compound & case & functional & remark & Hf 4f7/2 core ionization energy (relative to the vacuum level of the surface with no adsorbate, calibrated using one experimental peak) [eV] \\
\hline
hydroxylated (-111) facet of m-HfO2 bearing 2.3 terminal and 2.3 bridging OH groups plus 2.3 adsorbed H2O per nm² & surface Hf atom (bonded to 6 O, and to F of the adsorbate; 1.9 Å below the adsorbate-free surface's top heavy atom; one of 2 alike) beside reacted NF3 (split into FNO (with O from the slab, with no bond to the surface) and 2 × F (on Hf)), coverage 0.76 per nm² & PBEsol ΔSCF on r²SCAN+rVV10 geometries & its lab check passed, but had no case like this; its calibration, in a metal, may not carry over; other products may be lower; less sure for a transition metal in a compound & 20.63 \\